| Compound | Symmetry | Case | Theory | Remark | Result |
|---|---|---|---|---|---|
| gaseous Ru(CO)(PH3) | - | name: carbonyl(phosphine)ruthenium | r²SCAN-D4//ωB97X-D3(BJ) | not checked against measurements | vertical detachment energy of the anion 1.24 eV |
| atomic H adsorbed on bare α-quartz SiO2(0001), closed by siloxane bridges | - | coverage 0.70 per nm² | RPBE-D3//r²SCAN+rVV10 | not checked against measurements | adsorption energy, defined as E(adsorbate/surface) − E(surface) − E(free adsorbate) -0.04 eV; adsorption energy E_ads, with ½ E(H2) as the adsorbate reference 2.24 eV |
| rearranged form of amorphous Si3N4 with F and NH, after replacing 0.9 N per nm² by 3 F each | - | reaction N(surface) + 3/2 F2(g) → 3 F(surface) + 1/2 N2(g), 1.16 nm² slab cell | HSE06//r²SCAN+rVV10 | not checked against measurements; its edge-sharing tetrahedra may be unusually reactive; one patch of a glass that a learned potential made | mean differential reaction energy over the range from zero to this coverage -11.85 eV |
| electron-attachment-induced fragmentation of vapor-phase VH2 into VH⁻ and neutral H | - | - | B2GP-PLYP-D3(BJ)//ωB97X-D3(BJ) | not checked against measurements | thermodynamic threshold energy at 0 K 1.91 eV |
| bare W(110) | - | reaction Hf(OtBu)4 → C16H35HfO4* + H* (by C-H scission; Hf(OtBu)4 = tetrakis(tert-butoxo)hafnium) at a full inhibitor layer of butylphosphonic acid (bound by BuPO3H2 → PC4H10O3* + ½ H2; 5.4 per nm²), 1.48 nm² cell, gas at 10 Pa | transition-state theory on rev-vdW-DF2//r²SCAN+rVV10 | not checked against measurements; a surface atom is drawn up, over an unknown barrier; from a constrained structure, not a true saddle; with estimated vibrations | log k (base 10, k in s⁻¹) for the surface reaction from the adsorbed state at 250 °C -67.8 |
| clean Mo(110) surface after addition of 3.6 H/nm² | - | recoil ejection of Mo from the surface, kick along the outward normal to the Mo atom, which has 10 Mo-Mo and 1 Mo-H bonds to the surface and lies 1.07 Å below the highest atom, 0.84 nm² cell at 0 K, one trajectory after a recoil of 8.206 eV | r²SCAN molecular dynamics | - | upward displacement of the Mo atom at 13.99 fs 0.55 Å; upward displacement of the Mo atom at 27.19 fs 1.03 Å; upward displacement of the Mo atom at 42.59 fs 1.54 Å; upward displacement of the Mo atom at 60.19 fs 2.04 Å; upward displacement of the Mo atom at 79.99 fs 2.53 Å; upward displacement of the Mo atom at 104.19 fs 3.02 Å |
| O-vacancy defect near the interface of an amorphous HfO2 film on amorphous InGa3Zn2O8 | - | within non-crystalline InGa3Zn2O8, 6.3 Å from interface no. 1 | HISS | one site in one model; a metastable level in HSE06; the glass itself may hold the carrier; a nearby site is lower; a lower state of another sort isn't counted; a lower structure may be missing; the same calculation in HSE06 missed its lab check | thermodynamic transition level ε(+2/+1) relative to the valence band maximum of amorphous InGa3Zn2O8 3.27 eV |
| bare Ru(0001) surface | - | reaction OctSH → C8H17S* + H* (by S-H scission; OctSH = 1-octanethiol), in-plane cell area 1.57 nm² | RPBE//r²SCAN+rVV10 | not checked against measurements | ΔE_rxn (separated reactants → adsorbed products, surface annealed) -1.37 eV |
| indium gallium zinc oxide InGaZnO4 | P2/m, #10 | Hf_In-O_i pair, Ga and Zn ordered in rows, charge +2, spin 1/2, on the In site with 6 O at a mean 2.19 Å, about Cs symmetry, nucleus: O with 1 Zn at 2.00 Å and 3 In at 2.14 to 2.18 Å, 3.95 Å from the atom with the most spin, mean of 2 alike | DD-PBE0 on HSE06 geometries | - | ¹⁷O hyperfine coupling (Axx + Ayy + Azz)/3 -3.11 MHz; ¹⁷O axial hyperfine parameter b with A∥ = a + 2b -3.21 MHz; eQV_zz/h at the ¹⁷O nucleus 0.94 MHz; N↑ − N↓ in the atom's Voronoi cell 0.017 electrons |
| alpha-AlF3 (01-12), 5-fold coordinated site | - | reaction Al* + F* + Al(CH3)3(g) → Al(CH3)* + AlF(CH3)2(g) at a top Al atom (originally bonded to 5 F), 1.92 nm² slab cell | RPBE//r²SCAN+rVV10 | not checked against measurements; a state may be metastable | ΔE of ligand uptake 0.77 eV |
| monoclinic HfO2 | P21/c | Nb on Hf's site next to a vacancy of O, on the O site with 3 Hf neighbours at a mean 2.08 Å, net spin 0 μB at charge +3 and 1 μB at charge +2 | HSE | the pair isn't bound at some charges; such barriers missed their lab check, and real ones can be far lower | Marcus activation energy for electron capture by the defect in charge state +3 0.54 eV |
| vacant O site with fluorine introduced, located close to where amorphous Al2O3 meets the (001) face of bixbyite In2O3 | - | within non-crystalline Al2O3, 1.2 Å from interface no. 1 | HISS | one site in one model; shallow levels aren't counted | most stable charge state from the valence-band maximum to the conduction-band minimum of bixbyite In2O3 1 e |
| a-In–Ga–Zn–O with cation ratio In:Ga:Zn = 1:1:4 | - | O atom (bonded to 4 Zn; 3.38 Å from the defect) at interstitial H (charge +1; as a hydroxyl; nearest metals Zn at 2.3 Å, Zn at 2.5 Å, Zn at 2.5 Å, In at 2.6 Å and Ga at 2.7 Å) | LAK on r²SCAN geometries | such values missed their lab check; a learned potential made the glass | ¹⁷O C_Q -2.77 MHz |
| rutile TiO2 with 6 Sn for Ti in 8 formula units | - | one quasi-random cell, stress-free, space group Cm, the ideal rutile cell's axes a ≤ b | PBEsol on r²SCAN+rVV10 geometries | not checked against measurements | site-averaged aa component of the Ti Born effective charge tensor 5.81 e; average Born effective charge of Ti along the b axis 5.81 e; mean Ti Born charge Z* parallel to the c axis 6.43 e; site-averaged aa component of the Sn Born effective charge tensor 4.24 e; average Born effective charge of Sn along the b axis 4.24 e; mean Sn Born charge Z* parallel to the c axis 4.82 e |
| a-In–Ga–Zn–O with cation ratio In:Ga:Zn = 2:3:1 | - | Zn atom (bonded to 5 O; 3.56 Å from the defect) at an O vacancy (charge +2; the missing O was bonded to 1 In, 2 Ga and 1 Zn; nearest metals Ga at 1.9 Å, Ga at 2.2 Å, Zn at 2.3 Å, In at 2.7 Å and Ga at 3.0 Å) | LAK on r²SCAN geometries | such values missed their lab check; a learned potential made the glass | ⁶⁷Zn quadrupolar coupling constant C_Q 26.0 MHz |
| gaseous Si(NH2)2 | - | name: diamidosilicon | ωB97M-V//ωB97X-D3(BJ) | - | spin multiplicity of the ground state 1 |
| disordered RuO2 adlayer on Ru(0001) with surface OH coverage of 3.8 per nm² (model of native RuOx on Ru) | - | reaction MoOCl4 → MoCl4* + O*, in-plane cell area 1.57 nm² | r²SCAN+rVV10 | one patch of a glass that a learned potential made; the reference surface relaxed to a lower form; the surface rearranged as it relaxed | q_Bader of the reacting Ru atom at the transition state 1.52 e; q_Bader of the reacting Mo atom at the transition state 2.22 e; q_Bader of the reacting O atom at the transition state -0.78 e |
| wurtzite ZnO | P6_3mc, #186 | N_i, net magnetization 1 μB (q = +2), 2 μB (q = +1), metastable geometry for q = +2 | HSE | one charge is never the lowest (negative U) | mass-weighted structural difference ΔQ = (Σ mi ΔR_i²)^½ between charge states +2 and +1 3.98 amu^½ Å; max. atomic displacement, +2/+1 0.29 Å |
| amorphous Al2O3 with a surface OH density of 7.2 nm⁻² | - | C atom (bonded to H and 2 N) of intact adsorbed imidazole, coverage 0.90 × 10¹⁴ cm⁻² | r²SCAN ΔSCF on r²SCAN+rVV10 geometries | not checked against measurements; one small patch, and a learned potential made the glass; the surface is metastable, as it has a lower form | core-level C 1s binding-energy shift (relative to C bonded to H and 2 N in gaseous imidazole) 0.57 eV; initial-state part of the C 1s shift (relative to C bonded to H and 2 N in gaseous imidazole) 1.62 eV; final-state (screening) part of the C 1s shift (relative to C bonded to H and 2 N in gaseous imidazole) -1.05 eV |
| gaseous ZnEt(NHtBu)⁺ | - | doublet, cation of: (tert-butylamido)(ethyl)zinc | ωB97X-D3(BJ) | - | zinc–carbon distance (centre to ligand) 1.927 Å; internuclear separation R(Zn–N) 1.955 Å; angle between the Zn–C and Zn–N bonds 178 deg |
| Si2H6* → SiH3SiH2* + H* on the Si-terminated Mo3Si(110) surface | - | - | harmonic transition-state theory on rev-vdW-DF2 | this method missed its lab check on barriers; the barrier may be too low, as DFT didn't follow the whole path | log10 of the fraction of gas-phase collisions with the surface that lead to reaction at 300 °C 0.0 |
| nitrogen vacancy in an O-rich TiN(001)/a-Al2O3/TiN(001) stack (5.2 additional O per nm²) | - | in the electrode, 4.3 Å from interface 1, coordinated by 6 Ti, 8.6×10¹³ cm⁻² | HSE | one site in one model; not checked against measurements | E^f at EF of the metal electrode, vs. N2 molecules 2.96 eV |
| gas-phase dissociative ionization e⁻ + SiMe3(OiPr) → SiMe2(OiPr)⁺ + CH3 + 2 e⁻ | - | - | PBE0-D3(BJ)//ωB97X-D3(BJ) | not checked against measurements | thermodynamic threshold energy at 0 K 9.69 eV |
| the gas-phase reaction NH3 + SiF(OSiH3)3 → HF + Si(NH2)(OSiH3)3 | - | second reactant: a molecular model of a fluoride; surface modeled: silica | transition-state theory with Eckart tunneling on ωB97M-V//ωB97X-D3(BJ) | not checked against measurements | decadic logarithm of the fraction of reactive collisions in the infinite-pressure limit at 100 °C -17.9; decadic logarithm of the fraction of reactive collisions in the infinite-pressure limit at 200 °C -15.2; decadic logarithm of the fraction of reactive collisions in the infinite-pressure limit at 300 °C -13.4; decadic logarithm of the fraction of reactive collisions in the infinite-pressure limit at 400 °C -12.1 |
| alpha-GaN | - | Ag_Ga, spin state with total moment 2 μB for defect charge 0 and 1 μB for defect charge -1 | DD-r²SCAN | from an extrapolated curve; such barriers missed their lab check, and real ones can be far lower | Eb,n (classical, CC diagram, q = 0 before capture) 1.80 eV; classical barrier to hole trapping by the defect in charge state -1, from configuration-coordinate curves 0.80 eV |
| otherwise bare In2O3(111) slab in the bixbyite structure carrying 6.8 adsorbed HF per nm² | - | 1.78 nm² slab cell | r²SCAN+rVV10 | a rebuilt layer, which a real surface needn't reach | mean net atomic charge (Bader) before modification, surface In that gains 2 added F neighbors 1.90 e; average Bader charge on surface In atoms with 2 added F, after surface modification 2.02 e; pre-modification average In–O back-bond distance (bonds that remain unbroken) at surface In sites that bind 2 added F 2.173 Å; dbb(In–O), mean over intact back bonds, after modification, surface In bonded to 2 added F 2.171 Å |
| adsorbed Ru monomer on C-modified Rh(111) (¼ ML C) | - | - | GGA-PBEsol | not checked against measurements; the search for paths was incomplete; the adatom is metastable, as it's lower once it enters or rearranges the surface; the added element's arrangement is assumed | adatom migration barrier for hopping in the most favorable direction 1.915 eV |
| a free-standing (112) film of 3 cation layers cut from tetragonal (P42/nmc) ZrO2 | - | indexed on a 3.6 × 3.6 × 5.2 Å cell, bare, held to its symmetry | r²SCAN+rVV10 | the same calculation in HSE06 missed its lab check; keeps its phase only while its symmetry is held; the k-mesh can miss a band edge | ionisation energy I from bulk Ev (mean of top and bottom faces) 6.48 eV |
| Mo-substituted β-Ga2O3 (C2/m, Mo on Ga sites, Mo/(Mo+Ga) = 4.17 at.%, 1.6×10²¹ cm⁻³) | - | r2SCAN cell dimensions of the dopant-free crystal, periodic neutral dopants on 6-coordinate sites with O ligands, spin-orbit effects excluded | HSE06 on r²SCAN geometries | not checked against measurements | calculated mean energy of the lowest majority-spin impurity band in the gap (above the valence band edge) 2.36 eV; calculated bottom of the lowest majority-spin impurity band in the gap (above the valence band edge) 2.33 eV; calculated top of the lowest majority-spin impurity band in the gap (above the valence band edge) 2.39 eV; fractional occupation of the lowest-energy majority-spin impurity band in the gap 100 %; share on Mo of the lowest majority-spin impurity band in the gap 81 %; share on Mo's neighbors of the lowest majority-spin impurity band in the gap 10 % |
| 4H-SiC | - | V_Si-H_i pair, 4H polytype, charge 0, spin 3/2, on the hexagonal site of Si, about C3v symmetry, nucleus: C with 4 Si at 1.88 to 1.89 Å, 2.91 Å from the atom with the most spin, mean of 6 alike | r²SCAN on HSE06 geometries | a state with opposed spins is lower; not HSE06's ground state | N↑ − N↓ in the atom's Voronoi cell 0.047 electrons |
| HexSH adsorbed on bare Cu(111) | - | molecular adsorption, coverage 0.67 nm⁻² | vdW-DF2 | the same calculation in r2SCAN+rVV10 missed its lab check | adsorption energy, defined as E(adsorbate/surface) − E(surface) − E(free adsorbate) -0.77 eV |
| HCl(ads) → Cl(ads) + H(ads) on Ir(111) with 6.8 Cl atoms per nm² preadsorbed | - | slab cell with a surface area of 1.03 nm² | optB88-vdW//rev-vdW-DF2 | the same calculation in rev-vdW-DF2 missed its lab check on clean surfaces' barriers | activation barrier for the back reaction starting from separately adsorbed products 0.93 eV |